First-principles data

crystal; space group; theory; result; experiment
Na₂SrSbH; P4/mbm; hybrid DFT (HSE06); average volume per atom 24 A^3/atom; -
jacutingaite (HgPt₂Se₃); -; DFT (r2SCAN); bulk modulus K 62 GPa; -
LaAuSn; P6₃mc; DFT-PBE; magnetization M 0.0 μ_B/atom; -
RbMnFeCl6; Pmmm; r²SCAN+U+rVV10; "theoretical density 2.90 g/cm³; E_compound − E_competing phases 81 meV atom⁻¹"; -
CaV₂O₅; Pmmn; DFT (r2SCAN); "highest magnetic moment on any atom 0.69 Bohr magnetons; saturation magnetization 0.00 T; ferromagnetic stabilization energy relative to the lowest competing magnetic order -19 meV per magnetic atom"; -
CuNiBr₄; P2₁; r²SCAN+U+rVV10; magnetization M 0.0 μ_B/atom; -
CsNaCuS₃; C2/m; DFT (r2SCAN); calculated energy band gap 0.7 eV; -
gamma-InSe; -; G0W0@r²SCAN; "minimum direct band gap Eg (G0W0 on r2SCAN) 1.44 eV; energy of the minimum direct gap above Eg in r²SCAN-based G₀W₀ 0.00 eV"; smallest direct gap 1.35 eV (rhombohedral)
Pb3WO6; R3; vdW-DF-cx; average volume per atom 15 A^3/atom; -
PtBr₄; P2/c; r²SCAN+D4; average volume per atom 28 A^3/atom; -
NiPdO₃; R3̄; hybrid DFT (HSE06); calculated min. direct gap 2.74 eV; -
Cs₂MgBrCl₃; Pnma; DFT (r2SCAN); average volume per atom 36 A^3/atom; -